First-principles data

[HSE] tetragonal BaOsO5 [#75]: calculated Eg = 2.34 eV
[r²SCAN+rVV10] CaPo [Fm-3m]: magnetic moment = 0.00 μB per atom
[VASP (PBEsol)] boron-decorated Σ5(310) boundary of copper: work of separation = 3.56 J/m2, solute segregation energy = -1.49 eV per solute, segregation energy of the least favorably bound solute = -1.49 eV, excess volume per GB area ΔV/A = 0.497 Å
[the study of adsorption in HSE06 (starting from r²SCAN's structures)] Mg4Cu3As4 [P-42m], (001) surface: HSE06 adsorption energy of H = 0.07 eV